Computed values

compound, space group, case, functional, remark, result
Au, Fm-3m, "Cl trapped at a vacancy, Cl next to 12 Au", RPBE on rescaled r²SCAN geometries, "not checked against measurements; the small cell strains the interstitial, raising its energy", "binding energy of interstitial Cl to the vacancy (positive if they attract, without zero-point energy) 2.07 eV; binding energy of interstitial Cl to the vacancy (positive if they attract, with zero-point energy from r2SCAN) 2.09 eV"
a-In–Ga–Zn–O with cation ratio In:Ga:Zn = 3:2:1, -, "O atom (bonded to 2 In, 1 Ga and 1 Zn; 3.27 Å from the defect) at an O vacancy holding two H (charge +2; as one H on metal and a hydroxyl; the missing O was bonded to 2 In and 2 Ga; nearest metals Ga at 1.7 Å, In at 2.3 Å, In at 2.4 Å, Ga at 2.6 Å and In at 3.5 Å)", LAK on r²SCAN geometries, "such values missed their lab check; a learned potential made the glass; the sign means little, as η is near 1", quadrupole coupling C_Q of ¹⁷O 2.13 MHz
cubic ZnSe, -, "P(Se), μ_tot(q = 0) = 1 μB, μ_tot(q = -1) = 0 μB", HISS, such values missed their lab check, "effective phonon energy (charge 0, along the 0/-1 configuration coordinate) 16 meV; relaxation energy (charge -1, from the geometry of charge 0) 0.64 eV; Huang Rhys factor (charge -1, from the geometry of charge 0) 23; effective phonon energy (charge -1, along the 0/-1 configuration coordinate) 27 meV; emission width at 0 K (electron capture at charge 0) 0.30 eV"
gas-phase reaction SiF4(thf) → SiF4 + THF, -, thf: tetrahydrofuran, ωB97M(2)//PBE0-D3(BJ), not checked against measurements, bond dissociation enthalpy at 298 K 24.2 kJ/mol
the reaction CH2CHNH2* → CHCHNH2* + H* on Al-terminated Ni2Al3(10-11), -, -, rev-vdW-DF2, a much lower path may exist, C-H distance in the transition state (breaking bond) 1.39 Å; magnitude of the transition state's imaginary frequency (rigid slab) 781 cm-1; net Bader charge on the adsorbate in the transition state -1.19 e; zero-point correction to the forward barrier -0.18 eV
Pt atom occupying an Ru site in amorphous Ru70Ta30, -, averaged over the different sites, PBEsol on r²SCAN geometries, the same calculation in r2SCAN missed its lab check; a learned potential made the glass; sites were chosen for an easy hop of the host's atom, activation energy of the vacancy hop relative to Ru's own (barrier difference less binding) -0.29 eV
Si2N2O, Cmc21, "Sb on Si's site, net spin 1 μB at charge 0 and 0 μB at charge -1", r²SCAN + one-dimensional multiphonon theory with HSE06 coupling, "such values missed their lab check badly, and real capture can be far faster", direct multiphonon capture cross-section at 300 K (electron capture at charge 0) 7e-21 cm²
"TS1 of Si(NH2)2F-N(SiH3)2 + H2O (silicon nitride cluster model, Si–N cleavage, NH3-assisted, aq.)", -, "3 further explicit waters, etchant at 1 mol/L, associative path; at this point: Si-O forms", B3LYP-D4/C-PCM, -, Si-N distance (bond to the leaving group) 1.727 Å; magnitude of the imaginary frequency 48 cm-1; Si-O distance (forming bond) 2.756 Å; angle between the forming bond and the bond to the leaving group 81 degrees
MgO, Fm-3m, "N(O)-Na(Mg), charge 0, spin 1, about C2v symmetry, nucleus: O with 6 Mg at 2.09 to 2.11 Å, 3.01 Å from the atom with the most spin, mean of 2 alike", PBEsol on HSE06 geometries, -, isotropic ¹⁷O hyperfine coupling a 1.36 MHz; axial ¹⁷O hyperfine coupling b (A∥ = a + 2b) -0.14 MHz; quadrupole coupling eQVzz/h of ¹⁷O -0.36 MHz; net spin on the atom (in its Voronoi cell) -0.003 electrons
TiSi2, Fddd, "randomly distributed substitutional Sb on Si sites, 11.9 defects per 100 lattice sites, i.e. 18% of the Si sublattice, static lattice, directionally averaged", r²SCAN + Kubo-Greenwood on PBEsol geometries, the extrapolation to zero broadening is over 20% unsure, residual resistivity 17.0 μΩ cm; residual resistivity per defect concentration 1.4 μΩ cm per % of sites
a-In-Zn-O (cation ratio In:Zn = 1:2), -, "In atom (bonded to 4 O; to 5 O without the defect; 2.33 Å from the defect) at an O vacancy (charge +2; the missing O was bonded to 2 In and 2 Zn; nearest metals In at 2.2 Å, Zn at 2.2 Å, In at 2.3 Å, Zn at 2.8 Å and Zn at 3.4 Å)", LAK on r²SCAN geometries, "such values missed their lab check, which had only other elements; a learned potential made the glass", quadrupole coupling C_Q of ¹¹⁵In -255 MHz
Mo2C, Pbcn, "Na diffusing by the vacancy mechanism, substituting for Mo, with an Mo vacancy partner, cell setting a < c < b", RPBE on r²SCAN geometries, not checked against measurements; activation energies built on it missed their lab check, migration barrier (along [20-1]) 3.41 eV; upper bound on the migration barrier (in all three dimensions) 3.41 eV; top of the highest hop in which the guest moves (above the lowest guest-vacancy pair) 3.27 eV
initially bare Si(111)-(2×2) adatom–rest-atom surface after adsorption of 2.0 HCl per nm², -, "removal of one surface atom as SiCl(g), lateral cell area of 1.53 nm²", RPBE//r²SCAN+rVV10, "not checked against measurements; a rebuilt layer, which a real surface needn't reach; an upper bound", "removal energy (at the easiest site found, with any ligands taken from the surface) 4.24 eV"
Si vacancy with added H near the interface of Si2N2O on Si(001), -, 3.5 Å from interface 1 on the Si side, TASK, one site in one model; the same calculation in HSE06 missed its lab check, transition level above valence band of Si (-1/-2) 0.97 eV
α-quartz SiO2(0001) with 9.7 geminal silanols per nm², -, "band of the umbrella of CH3 bonded to Si (3 modes per cell) at the reacting site after the step O-H* + SiMe3(NMe2) → O-SiMe3* + HNMe2, lateral cell size 1.4 nm²", rev-vdW-DF2, not checked against measurements; the product may have lower forms, "infrared intensity (per cell, field normal to the surface) 15 km/mol"
Si3N4/Si(001), -, N atom (bonded to 3 Si at 1.71 to 1.83 Å; 3.1 Å from the defect's centre; 0.4 Å into the Si from the interface) at an N vacancy with added 2 F (charge +1; 0.2 Å into the Si from the interface) in a stack, PBEsol ΔSCF on HSE06 geometries, atoms' shifts narrowly missed their lab check; one small model of the interface; includes this model's interface dipole, core-level N 1s binding-energy shift (relative to the mean line inside the amorphous Si3N4 without the defect) 0.12 eV; initial-state part of the N 1s shift (relative to the mean line inside the amorphous Si3N4 without the defect) 0.89 eV; final-state (screening) part of the N 1s shift (relative to the mean line inside the amorphous Si3N4 without the defect) -0.77 eV
initially pristine (10-10) surface of β-Si3N4 in which 3.0 nitrogen atoms per nm² have each been exchanged for 3 Cl, -, "reaction N(surface) + 3 HCl(g) → 3 Cl(surface) + NH3(g), lateral cell area of 1.32 nm²", r²SCAN+rVV10, "not checked against measurements; a rebuilt layer, which a real surface needn't reach; this coverage is unstable against its neighbours, or a lower structure was missed", mean reaction energy (from 2.3 per nm² up to this coverage) -0.12 eV
W2C, P-31m, F interstitial migration, DFT (r2SCAN), not checked against measurements; reaching this path from the most stable site may cost more, migration barrier for diffusion within the (001) plane (without zero-point energy) 1.33 eV; migration barrier for diffusion within the (001) plane (with zero-point energy) 1.33 eV
gaseous GaMe2(iPr-amd), -, "name: (N,N'-diisopropylacetamidinato)dimethylgallium", G0W0@ωB97X-D3(BJ)//ωB97X-D3(BJ), not checked against measurements, "binding energy of occupied level 2 (counted from the highest, with levels of like energy grouped) 9.1 eV; binding energy of occupied level 3 (counted from the highest, with levels of like energy grouped) 9.6 eV; binding energy of occupied level 4 (counted from the highest, with levels of like energy grouped) 10.5 eV; binding energy of occupied level 5 (counted from the highest, with levels of like energy grouped) 11.4 eV; binding energy of occupied level 6 (counted from the highest, with levels of like energy grouped) 12.2 eV; binding energy of occupied level 7 (counted from the highest, with levels of like energy grouped) 12.4 eV"
HfO2, Pca21, "Si on Hf's site next to Si on Hf's site, charge -1, spin 1/2, about C1 symmetry, nucleus: O with 1 Si at 1.67 Å and 2 Hf at 2.05 to 2.24 Å, 1.67 Å from the atom with the most spin", r²SCAN on HSE06 geometries, "this charge is never the stable one; the electron may be partly the host's own; the sign means little, as η is near 1", quadrupole coupling eQVzz/h of ¹⁷O 3.42 MHz
interstitial O near the interface of SiO2 on 4H-SiC(11-20), -, "1.7 Å into the amorphous SiO2 from interface 1, bonded to 1 O + 1 Si at charge 0, bonded to 2 Si at charge -2", hybrid DFT (HSE06), one site in one model; its rebonding leaves an atom further out short of a bond; its depth differs with its charge; this method missed its lab check; includes rebonding, mass-weighted displacement ΔQ between the charge states (0/-1) 19.6 amu^½ Å
zircon-type HfSiO4, -, Au(Hf), hybrid DFT (HSE06), -, "distance from the Au atom to its nearest neighbour, O (charge +3) 1.93 Å; displacement of the Au atom from the lattice site (charge +3) 0.44 Å; distance from the Au atom to its nearest neighbour, O (charge +2) 1.99 Å; displacement of the Au atom from the lattice site (charge +2) 0.45 Å; distance from the Au atom to its nearest neighbour, O (charge +1) 1.97 Å; displacement of the Au atom from the lattice site (charge +1) 0.44 Å"
SiH2Cl2 adsorbed on Si-terminated MnP-type RhSi(011) (axes b < a < c) precovered with 10.1 F per nm², -, 1.58 nm² cell, rev-vdW-DF2, the surface itself rearranges; the layer rearranges into a lower form than its reference; the layer has a lower arrangement that the search missed; may include a further rebuilding of the surface, net Bader charge on the adsorbate 0.13 e; work function change on adsorption -0.20 eV; highest harmonic wavenumber of the adsorbate 2252 cm-1
"Hf0.5Zr0.5O2 (polar orthorhombic, No. 29) doped with Ge and Ce on 3.12% and 3.12% of the cation sites respectively", -, "stress-free, one Hf15Zr15GeCeO64 SQS, monodomain, 1 = long axis, 3 = polarization direction with fluorite as the nonpolar reference", DFT (r2SCAN), not checked against measurements, elastic constant C44 85 GPa; elastic constant C55 77 GPa; elastic constant C66 115 GPa